Computed values

compound & symmetry & system & theory & remark & result \\
\hline
Ti$_{4}$PtLi & P4/mmm & - & BEEF-vdW & - & formation energy -0.23 eV per atom \\
CuAsS$_{2}$ & Pnma & - & r2SCAN+D3(BJ) & - & calculated minimum direct band gap 0.446 eV \\
KMgCuS$_{2}$ & P2/c & - & PBEsol & - & Voigt–Reuss–Hill shear modulus 11.33 GPa; Young's modulus (Voigt–Reuss–Hill average) 29.46 GPa; ν$_{VRH}$ 0.300; polycrystalline longitudinal sound velocity 3.791 km/s; transverse elastic wave velocity in the polycrystal 2.027 km/s \\
SrMgAu$_{2}$Zn$_{2}$ & P$\bar{3}$m1 & - & HISS & - & density of states N(E) averaged over approximately E$_{F}$ ± 0.2 eV 0.360 states/eV per atom \\
TeOF2 & Pca21 & - & rVV10 & - & unit cell dimension a 5.722 Å; unit-cell parameter b 7.761 Å; c-axis lattice parameter 5.828 Å; mass density 4.660 g/cc; ⟨d$_{NN}$⟩ 1.928 Å \\
BeCd$_{3}$S$_{4}$ & P$\bar{4}$3m & +1% biaxial strain in the (001) plane & BLYP+D3(BJ) & - & E(ε) − E(0) 0.879 meV atom⁻¹; average in-plane stress (σ$_{xx}$ + σ$_{yy}$)/2 (tensile > 0) 0.640 GPa \\
LaTaC$_{2}$ & R$\bar{3}$m & - & HSE06 & - & atomic volume 14.5 Å³ per atom \\
antiperovskite Y$_{3}$AlC & - & - & r2SCAN & doubtful: differences from other cells or methods may come from unequal k-meshes, smearings or other settings; without LO-TO splitting & highest phonon wavenumber at q = 0 (without LO–TO splitting) 336 cm⁻¹ \\
ScSe & F-43m & - & SevenNet-0 (machine-learned potential) & - & total energy with respect to the P63/mmc structure 395.9 meV atom⁻¹ \\
TiAu$_{5}$ & P$\bar{6}$2m & - & r2SCAN & - & formation energy -0.21 eV per atom \\
In3P2As & I-4m2 & - & PBEsol & - & Debye temperature from elastic constants 273.0 K \\
Ti2TaAl5 & Pmm2 & - & HSE06 & without LO-TO splitting & highest phonon wavenumber at q = 0 (without LO–TO splitting) 362 cm⁻¹ \\